Relaxed structures from a DFT study of CH3CHI adsorbed on Ir(111) precovered with 2.9 PF3 per nm²

They can include metastable forms and reference structures, such as a clean host or a free molecule. Learned potentials proposed many of the starting structures, and made any amorphous part.

A slab (C2F9H4IIr96P3), relaxed in rev-vdW-DF2 with the first 64 atoms held:
115
Lattice="10.9144 0 0 -5.4572 9.4522 0 0 0 27.5" pbc="T T F"
Ir 1.364 0.788 6
Ir 4.093 0.788 6
Ir 6.822 0.788 6
Ir 9.55 0.788 6
Ir 0 3.151 6
Ir 2.729 3.151 6
Ir 5.457 3.151 6
Ir 8.186 3.151 6
Ir -1.364 5.514 6
Ir 1.364 5.514 6
Ir 4.093 5.514 6
Ir 6.822 5.514 6
Ir -2.729 7.877 6
Ir 0 7.877 6
Ir 2.729 7.877 6
Ir 5.457 7.877 6
Ir 0 0 8.228
Ir 2.729 0 8.228
Ir 5.457 0 8.228
Ir 8.186 0 8.228
Ir -1.364 2.363 8.228
Ir 1.364 2.363 8.228
Ir 4.093 2.363 8.228
Ir 6.822 2.363 8.228
Ir -2.729 4.726 8.228
Ir 0 4.726 8.228
Ir 2.729 4.726 8.228
Ir 5.457 4.726 8.228
Ir -4.093 7.089 8.228
Ir -1.364 7.089 8.228
Ir 1.364 7.089 8.228
Ir 4.093 7.089 8.228
Ir 0 1.575 10.456
Ir 2.729 1.575 10.456
Ir 5.457 1.575 10.456
Ir 8.186 1.575 10.456
Ir -1.364 3.938 10.456
Ir 1.364 3.938 10.456
Ir 4.093 3.938 10.456
Ir 6.822 3.938 10.456
Ir -2.729 6.301 10.456
Ir 0 6.301 10.456
Ir 2.729 6.301 10.456
Ir 5.457 6.301 10.456
Ir -4.093 8.665 10.456
Ir -1.364 8.665 10.456
Ir 1.364 8.665 10.456
Ir 4.093 8.665 10.456
Ir 1.364 0.788 12.684
Ir 4.093 0.788 12.684
Ir 6.822 0.788 12.684
Ir 9.55 0.788 12.684
Ir 0 3.151 12.684
Ir 2.729 3.151 12.684
Ir 5.457 3.151 12.684
Ir 8.186 3.151 12.684
Ir -1.364 5.514 12.684
Ir 1.364 5.514 12.684
Ir 4.093 5.514 12.684
Ir 6.822 5.514 12.684
Ir -2.729 7.877 12.684
Ir 0 7.877 12.684
Ir 2.729 7.877 12.684
Ir 5.457 7.877 12.684
Ir 5.452 0.003 14.925
Ir 1.373 2.366 14.917
Ir 4.095 2.361 14.89
Ir 6.816 2.372 14.929
Ir 9.553 2.355 14.876
Ir -2.727 4.723 14.892
Ir 0.017 4.715 14.895
Ir 2.732 4.716 14.914
Ir 5.464 4.716 14.93
Ir -4.092 7.09 14.875
Ir -1.359 7.09 14.892
Ir 1.373 7.09 14.875
Ir 4.1 7.097 14.902
Ir 2.737 9.448 14.908
Ir 5.454 9.444 14.911
Ir -2.711 9.45 14.938
Ir -1.348 3.919 17.047
Ir 0.03 6.286 17.046
Ir -0.016 1.576 17.069
Ir 2.706 1.56 17.101
Ir 5.48 1.565 17.097
Ir 8.211 1.568 17.066
Ir 4.094 3.963 17.094
Ir -2.735 6.311 17.052
Ir 2.723 6.312 17.055
Ir 5.478 6.311 17.065
Ir -4.082 8.641 17.066
Ir 1.392 8.646 17.067
Ir 1.329 3.946 17.344
Ir 6.871 3.952 17.315
Ir -1.335 8.611 17.323
Ir 4.109 8.655 17.322
C 1.185 4.141 19.218
I 3.969 2.423 19.343
P 7.1 4.123 19.445
P -1.14 8.299 19.443
P 4.09 8.605 19.466
H 1.715 4.994 19.678
H -0.042 2.434 19.781
F -0.795 6.873 20.029
F -2.547 4.825 20.07
C 0.43 3.332 20.206
F 3.288 7.474 20.22
F 8.977 0.382 20.272
F 7.161 2.823 20.34
F 6.026 4.915 20.292
F 5.446 8.457 20.254
F -0.033 9.078 20.262
F -2.362 8.609 20.394
H -0.354 3.968 20.656
H 1.095 3.045 21.041

A slab (C2F9H4IIr96P3), relaxed in rev-vdW-DF2 with the first 64 atoms held:
115
Lattice="10.9144 0 0 -5.4572 9.4522 0 0 0 27.5" pbc="T T F"
Ir 1.364 0.788 6
Ir 4.093 0.788 6
Ir 6.822 0.788 6
Ir 9.55 0.788 6
Ir 0 3.151 6
Ir 2.729 3.151 6
Ir 5.457 3.151 6
Ir 8.186 3.151 6
Ir -1.364 5.514 6
Ir 1.364 5.514 6
Ir 4.093 5.514 6
Ir 6.822 5.514 6
Ir -2.729 7.877 6
Ir 0 7.877 6
Ir 2.729 7.877 6
Ir 5.457 7.877 6
Ir 0 0 8.228
Ir 2.729 0 8.228
Ir 5.457 0 8.228
Ir 8.186 0 8.228
Ir -1.364 2.363 8.228
Ir 1.364 2.363 8.228
Ir 4.093 2.363 8.228
Ir 6.822 2.363 8.228
Ir -2.729 4.726 8.228
Ir 0 4.726 8.228
Ir 2.729 4.726 8.228
Ir 5.457 4.726 8.228
Ir -4.093 7.089 8.228
Ir -1.364 7.089 8.228
Ir 1.364 7.089 8.228
Ir 4.093 7.089 8.228
Ir 0 1.575 10.456
Ir 2.729 1.575 10.456
Ir 5.457 1.575 10.456
Ir 8.186 1.575 10.456
Ir -1.364 3.938 10.456
Ir 1.364 3.938 10.456
Ir 4.093 3.938 10.456
Ir 6.822 3.938 10.456
Ir -2.729 6.301 10.456
Ir 0 6.301 10.456
Ir 2.729 6.301 10.456
Ir 5.457 6.301 10.456
Ir -4.093 8.665 10.456
Ir -1.364 8.665 10.456
Ir 1.364 8.665 10.456
Ir 4.093 8.665 10.456
Ir 1.364 0.788 12.684
Ir 4.093 0.788 12.684
Ir 6.822 0.788 12.684
Ir 9.55 0.788 12.684
Ir 0 3.151 12.684
Ir 2.729 3.151 12.684
Ir 5.457 3.151 12.684
Ir 8.186 3.151 12.684
Ir -1.364 5.514 12.684
Ir 1.364 5.514 12.684
Ir 4.093 5.514 12.684
Ir 6.822 5.514 12.684
Ir -2.729 7.877 12.684
Ir 0 7.877 12.684
Ir 2.729 7.877 12.684
Ir 5.457 7.877 12.684
Ir 2.737 0.005 14.922
Ir -1.353 2.364 14.885
Ir 1.371 2.366 14.918
Ir 4.091 2.355 14.897
Ir 6.827 2.371 14.91
Ir 0.009 4.725 14.915
Ir 2.722 4.719 14.909
Ir 5.463 4.718 14.907
Ir 8.185 4.718 14.911
Ir -4.085 7.09 14.884
Ir -1.353 7.082 14.905
Ir 1.368 7.083 14.887
Ir 4.095 7.098 14.911
Ir -5.456 9.449 14.911
Ir 0.009 9.446 14.893
Ir 2.74 9.442 14.908
Ir -0.015 1.58 17.068
Ir 2.749 1.565 17.127
Ir 5.476 1.564 17.053
Ir 8.207 1.574 17.064
Ir -1.346 3.926 17.061
Ir 4.109 3.942 17.058
Ir -2.754 6.296 17.064
Ir 2.74 6.287 17.059
Ir 5.475 6.302 17.064
Ir -4.071 8.645 17.063
Ir 1.386 8.669 17.077
Ir 1.367 3.939 17.247
Ir 0.014 6.303 17.159
Ir -1.351 8.644 17.172
Ir 6.838 3.928 17.315
Ir 4.113 8.657 17.307
P -0.432 7.663 19.099
C 1.464 3.909 19.297
P 6.756 3.898 19.464
P 4.111 8.646 19.459
I 2.844 2.087 19.726
H 2.125 4.694 19.688
H -0.337 2.817 19.858
F -1.589 6.957 19.947
H -0.42 4.588 19.998
F 0.789 7.049 19.976
F -0.384 9.01 20.001
C 0.234 3.714 20.144
F 8.593 0.146 20.242
F 6.487 2.537 20.204
F 5.68 4.771 20.213
F 3.789 7.313 20.227
F 5.434 9.021 20.229
F 8.008 4.348 20.302
H 0.479 3.656 21.218

A slab (C2F9H4IIr96P3), relaxed in rev-vdW-DF2 with the first 64 atoms held:
115
Lattice="10.9144 0 0 -5.4572 9.4522 0 0 0 27.5" pbc="T T F"
Ir 1.364 0.788 6
Ir 4.093 0.788 6
Ir 6.822 0.788 6
Ir 9.55 0.788 6
Ir 0 3.151 6
Ir 2.729 3.151 6
Ir 5.457 3.151 6
Ir 8.186 3.151 6
Ir -1.364 5.514 6
Ir 1.364 5.514 6
Ir 4.093 5.514 6
Ir 6.822 5.514 6
Ir -2.729 7.877 6
Ir 0 7.877 6
Ir 2.729 7.877 6
Ir 5.457 7.877 6
Ir 0 0 8.228
Ir 2.729 0 8.228
Ir 5.457 0 8.228
Ir 8.186 0 8.228
Ir -1.364 2.363 8.228
Ir 1.364 2.363 8.228
Ir 4.093 2.363 8.228
Ir 6.822 2.363 8.228
Ir -2.729 4.726 8.228
Ir 0 4.726 8.228
Ir 2.729 4.726 8.228
Ir 5.457 4.726 8.228
Ir -4.093 7.089 8.228
Ir -1.364 7.089 8.228
Ir 1.364 7.089 8.228
Ir 4.093 7.089 8.228
Ir 0 1.575 10.456
Ir 2.729 1.575 10.456
Ir 5.457 1.575 10.456
Ir 8.186 1.575 10.456
Ir -1.364 3.938 10.456
Ir 1.364 3.938 10.456
Ir 4.093 3.938 10.456
Ir 6.822 3.938 10.456
Ir -2.729 6.301 10.456
Ir 0 6.301 10.456
Ir 2.729 6.301 10.456
Ir 5.457 6.301 10.456
Ir -4.093 8.665 10.456
Ir -1.364 8.665 10.456
Ir 1.364 8.665 10.456
Ir 4.093 8.665 10.456
Ir 1.364 0.788 12.684
Ir 4.093 0.788 12.684
Ir 6.822 0.788 12.684
Ir 9.55 0.788 12.684
Ir 0 3.151 12.684
Ir 2.729 3.151 12.684
Ir 5.457 3.151 12.684
Ir 8.186 3.151 12.684
Ir -1.364 5.514 12.684
Ir 1.364 5.514 12.684
Ir 4.093 5.514 12.684
Ir 6.822 5.514 12.684
Ir -2.729 7.877 12.684
Ir 0 7.877 12.684
Ir 2.729 7.877 12.684
Ir 5.457 7.877 12.684
Ir 5.453 0.003 14.925
Ir -1.361 2.355 14.876
Ir 1.373 2.367 14.917
Ir 4.095 2.361 14.89
Ir 6.817 2.372 14.929
Ir -2.727 4.723 14.892
Ir 0.018 4.715 14.895
Ir 2.733 4.716 14.914
Ir 5.465 4.716 14.93
Ir -4.091 7.09 14.875
Ir -1.358 7.09 14.892
Ir 1.373 7.09 14.875
Ir 4.101 7.097 14.902
Ir 2.738 9.448 14.908
Ir 5.454 9.444 14.911
Ir -2.711 9.45 14.938
Ir -1.347 3.918 17.047
Ir 0.031 6.286 17.046
Ir -0.016 1.576 17.069
Ir 2.706 1.56 17.1
Ir 5.48 1.565 17.097
Ir 8.212 1.568 17.066
Ir 4.095 3.963 17.094
Ir -2.735 6.31 17.052
Ir 2.724 6.312 17.055
Ir 5.479 6.311 17.065
Ir -4.081 8.641 17.066
Ir 1.393 8.646 17.067
Ir 1.329 3.946 17.343
Ir 6.871 3.952 17.315
Ir -1.334 8.611 17.323
Ir 4.11 8.655 17.323
C 1.191 4.148 19.217
I 3.968 2.424 19.343
P 7.101 4.122 19.445
P -1.139 8.299 19.443
P 4.092 8.604 19.466
H 1.744 4.989 19.675
H -0.086 2.48 19.785
F -0.792 6.874 20.029
F -2.549 4.829 20.07
C 0.421 3.359 20.208
F 3.26 7.495 20.221
F 9.013 0.395 20.273
F 7.167 2.821 20.339
F 6.023 4.909 20.293
F 5.444 8.418 20.254
F -0.032 9.079 20.261
F -2.36 8.608 20.394
H -0.337 4.019 20.671
H 1.085 3.046 21.034

A slab (F9Ir96P3), relaxed in rev-vdW-DF2 with the first 64 atoms held:
108
Lattice="10.9144 0 0 -5.4572 9.4522 0 0 0 27.5" pbc="T T F"
Ir 1.364 0.788 6
Ir 4.093 0.788 6
Ir 6.822 0.788 6
Ir 9.55 0.788 6
Ir 0 3.151 6
Ir 2.729 3.151 6
Ir 5.457 3.151 6
Ir 8.186 3.151 6
Ir -1.364 5.514 6
Ir 1.364 5.514 6
Ir 4.093 5.514 6
Ir 6.822 5.514 6
Ir -2.729 7.877 6
Ir 0 7.877 6
Ir 2.729 7.877 6
Ir 5.457 7.877 6
Ir 0 0 8.228
Ir 2.729 0 8.228
Ir 5.457 0 8.228
Ir 8.186 0 8.228
Ir -1.364 2.363 8.228
Ir 1.364 2.363 8.228
Ir 4.093 2.363 8.228
Ir 6.822 2.363 8.228
Ir -2.729 4.726 8.228
Ir 0 4.726 8.228
Ir 2.729 4.726 8.228
Ir 5.457 4.726 8.228
Ir -4.093 7.089 8.228
Ir -1.364 7.089 8.228
Ir 1.364 7.089 8.228
Ir 4.093 7.089 8.228
Ir 0 1.575 10.456
Ir 2.729 1.575 10.456
Ir 5.457 1.575 10.456
Ir 8.186 1.575 10.456
Ir -1.364 3.938 10.456
Ir 1.364 3.938 10.456
Ir 4.093 3.938 10.456
Ir 6.822 3.938 10.456
Ir -2.729 6.301 10.456
Ir 0 6.301 10.456
Ir 2.729 6.301 10.456
Ir 5.457 6.301 10.456
Ir -4.093 8.665 10.456
Ir -1.364 8.665 10.456
Ir 1.364 8.665 10.456
Ir 4.093 8.665 10.456
Ir 1.364 0.788 12.684
Ir 4.093 0.788 12.684
Ir 6.822 0.788 12.684
Ir 9.55 0.788 12.684
Ir 0 3.151 12.684
Ir 2.729 3.151 12.684
Ir 5.457 3.151 12.684
Ir 8.186 3.151 12.684
Ir -1.364 5.514 12.684
Ir 1.364 5.514 12.684
Ir 4.093 5.514 12.684
Ir 6.822 5.514 12.684
Ir -2.729 7.877 12.684
Ir 0 7.877 12.684
Ir 2.729 7.877 12.684
Ir 5.457 7.877 12.684
Ir 1.368 2.349 14.896
Ir 4.106 2.356 14.888
Ir 6.826 2.368 14.916
Ir 9.548 2.356 14.887
Ir -0.005 4.729 14.899
Ir 2.742 4.73 14.896
Ir 5.472 4.723 14.912
Ir 8.179 4.72 14.912
Ir -4.087 7.086 14.887
Ir -1.362 7.098 14.913
Ir 1.369 7.095 14.887
Ir 4.101 7.101 14.914
Ir -2.718 9.44 14.912
Ir -0.002 9.446 14.916
Ir 2.737 9.447 14.915
Ir 5.452 9.44 14.914
Ir 0.014 1.591 17.074
Ir 2.73 1.591 17.068
Ir 5.453 1.575 17.067
Ir 8.206 1.574 17.068
Ir -1.325 3.93 17.069
Ir 1.38 3.929 17.075
Ir 4.082 3.929 17.073
Ir -2.727 6.297 17.071
Ir 0.026 6.273 17.073
Ir 2.722 6.28 17.069
Ir 5.474 6.298 17.069
Ir 1.382 8.648 17.068
Ir -4.074 8.652 17.069
Ir 6.834 3.931 17.303
Ir -1.349 8.655 17.305
Ir 4.109 8.658 17.303
P 6.834 3.927 19.458
P -1.341 8.65 19.459
P 4.109 8.658 19.458
F 3.469 0.401 20.234
F 8.85 0.375 20.227
F 6.184 2.718 20.223
F 8.203 3.967 20.227
F 6.113 5.093 20.227
F -2.057 7.479 20.225
F 3.458 7.454 20.227
F 0.033 8.608 20.221
F 5.481 8.697 20.224
